Crystal; Method; Remark; Em of the substitutional Pt–Ru vacancy pair along [11̄00] [eV]; Em of the substitutional Pt–Ru vacancy pair along [112̄6̄] [eV]
Pt diffusion along the symmetric tilt grain boundary of hcp Ru with boundary plane (112̄1) and tilt axis [11̄00]; r²SCAN; this method missed its lab check; 1.55; 1.55